Computed values

With HSE06, we obtain for trigonal Mg<sub>2</sub>Hg<sub>2</sub>Se<sub>3</sub>Te in P3m1, #156 a calculated lowest direct bandgap of 0.836 eV. With HSE06, we obtain for triclinic MgCd<sub>3</sub>Hg<sub>2</sub>Se<sub>2</sub>Te<sub>4</sub> in P1, #1 a maximum phonon frequency at Γ (simulation cell) of 259.1 cm-1 and an energy of mixing ΔE<sub>mix</sub> (reference states: Cd<sub>2</sub>HgSeTe<sub>2</sub> and Mg<sub>2</sub>HgSeTe<sub>2</sub>, both in space group Cm) of -2.263 meV atom⁻¹. Calculations on NbRh3Ga2 in P4/mmm with r2SCAN yield a volume of 14.2 Å3/atom. With r2SCAN, we obtain for tetragonal Al<sub>5</sub>P<sub>2</sub>AsN<sub>2</sub> in I-4m2, #119 (at 1.5 gigapascals) a lowest ω<sub>opt</sub>(Γ) (< 0 if imaginary) of 85.68 cm-1, an ε<sub>∞</sub> (isotropic average) of 7.106 and a mean long-wavelength refractive index of 2.666. Calculations on trigonal Al<sub>3</sub>P<sub>2</sub>As in P3m1, #156 with r2SCAN yield a volume of 21.2 Å3/atom. With rVV10, we obtain for NOIF4 in I4cm (at 3 GPa) a calculated bandgap energy of 1.01 eV. With BLYP, we obtain for orthorhombic WGe<sub>5</sub>C<sub>6</sub> in C222, #21 (lattice fixed to that of WSi<sub>5</sub>C<sub>6</sub>) a DOS near E<sub>F</sub> (about ±0.4 eV) of 0.313 states/eV per atom. Calculations on cubic Au<sub>3</sub>VTe<sub>4</sub> in P-43m, #215 with PBEsol yield a K<sub>0</sub> of 29 GPa. With r2SCAN, we obtain for tetragonal Na<sub>2</sub>Fe<sub>2</sub>OTe<sub>2</sub> in I4/mmm, #139 (lattice fixed to that of Na<sub>2</sub>Fe<sub>2</sub>OSe<sub>2</sub>) a calculated bandgap energy of 0.00 eV. Calculations on orthorhombic MoAl<sub>2</sub>Cu in Pmmm, #47 (lattice fixed to that of MoPt<sub>2</sub>Cu) with mBEEF yield a DOS near E<sub>F</sub> (about ±0.2 eV) of 0.589 states/eV per atom and a mean Fermi speed of 4.620 10⁵ m/s. Calculations on tetragonal Ti<sub>4</sub>GeSi<sub>7</sub> in P4mm, #99 with HSE12s+SOC yield a calculated bandgap energy of 0.00 eV. With SevenNet-l3i5 (machine-learned potential), we obtain for tetragonal KCuC<sub>2</sub> in P4/mmm, #123 a formation energy per atom of 0.20 eV atom⁻¹.